PET-OMat-S+D3(BJ) (machine-learned potential) run on AlN, (112̄0) surface, film thickness 6.3 Å finished: surface formation energy = 2.7 J m-2
RPBE run on cubic KCsS (F4̄3m), (110) surface, film thickness 13.7 Å finished: surface formation energy = 0.2 J m-2
GGA-PBE run on rhombohedral Sn₂SeTe (R3̄m), (112̄0) surface, film thickness 6.6 Å finished: surface formation energy = 0.4 J m-2
GGA-PBE run on Cu, (111) surface, film thickness 4.1 Å (remark: doubtful: it includes the strain energy of another functional's geometry) finished: surface formation energy = 1.3 J m-2; vs lab value: Cu (Fm-3m): mean surface energy = 1.72 J/m² (solid at melting point)
MACE-MPA-0 (machine-learned potential) run on trigonal AlGaInP₃ (P3m1), (112̄0) surface, film thickness 4.0 Å finished: surface formation energy = 0.6 J m-2
r²SCAN run on monoclinic Cd₂ZnMg₃Te₆ (Cm), (010) surface, film thickness 6.8 Å finished: surface formation energy = 0.4 J m-2
GGA-PBEsol run on stannite CdCu₂GeSe₄, (100) surface, film thickness 5.7 Å finished: surface formation energy = 0.7 J m-2
PBE+rVV10L run on orthorhombic SnTiS₄ (Imma), (110) surface, film thickness 5.1 Å (remark: doubtful: it includes the strain energy of another functional's geometry) finished: surface formation energy = 0.4 J m-2
GGA-PBEsol run on MnP-type CrP, (010) surface, film thickness 4.5 Å (remark: doubtful) finished: surface formation energy = 2.4 J m-2
LDA run on tetragonal Zr₃Si (P4₂/n), (110) surface, film thickness 7.7 Å (remark: doubtful: it includes the strain energy of another functional's geometry) finished: surface formation energy = 2.0 J m-2
r²SCAN run on B1 ZrN, (001) surface, film thickness 9.1 Å finished: surface formation energy = 1.6 J m-2
EAM (force field) run on orthorhombic Pt₂CoFe (Pmmm), (110) surface, film thickness 4.3 Å (remark: doubtful) finished: surface formation energy = 2.4 J m-2
PET-MAD-S 1.6 (machine-learned potential) run on InSb, (110) surface, film thickness 7.0 Å finished: surface formation energy = 0.5 J m-2
PW91 run on orthorhombic GeSc₂SeTe₃ (Imm2), (100) surface, film thickness 11.4 Å (remark: doubtful: it includes the strain energy of another functional's geometry) finished: surface formation energy = 0.1 J m-2
rigid-ion Morse (force field) run on MgCoO2 (Pmn21), (100) surface, 6.6 Å film (remark: not the ground state) finished: surface formation energy = 1.2 J m-2
GGA-PBE run on MnSe (Fm-3m), (001) surface, 5.1 Å film (remark: doubtful: it includes the strain energy of another functional's geometry) finished: surface formation energy = 0.0 J m-2